Computed values

Compound & Symmetry & Functional & Remark & Calculated maximum gap around the Fermi energy [eV] \\
\hline
Cs$_{2}$MnBr$_{6}$ & Fm$\bar{3}$m & B1WC & doubtful & 1.417 \\